DFT results

crystal  space group  case  method  remark  result  expt.
FeRu3  P63/mmc  (0001) surface, 10.4 Å film  PET-OMat-S (machine-learned potential)  -  surface energy 2.35 J/m²  -
CsScCl3  P63/mmc  neutral Cl-site vacancy, 30 atoms per supercell  TPSS  -  density of states within about 0.4 eV of the Fermi level 0.352 states/eV per atom  -
TiTaNbC3  P3m1  Sn incorporated on the Ta sublattice, 1-in-4 replacement  DFT-LDA  -  density of states within about 0.4 eV of the Fermi level 0.307 states/eV per atom  -
6H-ZnS(10-10)  -  10.9 Å thick film  PBE+rVV10L  -  calculated smallest direct gap 1.036 eV  bulk ZnS (6H, P63mc): band gap 3.84 eV
In2AlPAs2  Cm  (010) surface, 6.2 Å film  HSE06 hybrid DFT  -  calculated band gap 1.07 eV  -
B33 ZrNi  Cmcm  -  DFT (PBEsol)  doubtful: the average over energy may be far from the value at the Fermi level itself, and can even change the other way  density of states within about 0.4 eV of the Fermi level 0.818 states/eV per atom  -
In6SbAs2P3(10-10)  P31m  13.0 Å thick film  DFT (PBE)  -  surface energy 0.40 J/m²  -
TiNbN2  P-6m2  (11-20) surface, 4.4 Å film  MACE-MPA-0 (machine-learned potential)  -  surface energy 2.42 J/m²  -
ordered Hf0.5Ti0.5Si2  Amm2  neutral Si-site vacancy (site 2 of 4), 30 atoms per supercell  DFT (PBEsol)  -  density of states within about 0.4 eV of the Fermi level 0.286 states/eV per atom  -
δ3-MoN  -  vanadium incorporated on the Mo sublattice (site 2 of 2), 1-in-16 replacement  DFT (PBEsol)  -  density of states within about 0.4 eV of the Fermi level 0.426 states/eV per atom  -
Ge2Sb2Se5  P-3m1  sheet, 1 layer  r²SCAN+rVV10  -  ionization potential 5.31 eV  -
SrH4O3  Pmc21  -  PBE+D3(BJ)  -  energy of formation -1.62 eV per atom  formation enthalpy -1.639 eV/atom (298 K)